{"compound": "Rh2IrZn8", "space_group": "Immm", "method": "r2SCAN", "Im ε_inter at ħω = 0.5 eV": 39, "Im ε_inter at ħω = 0.75 eV": 42, "Im ε_inter at ħω = 1 eV": 23, "Im ε_inter at ħω = 1.25 eV": 24, "Im ε_inter at ħω = 1.5 eV": 22, "Im ε_inter at ħω = 2 eV": 16}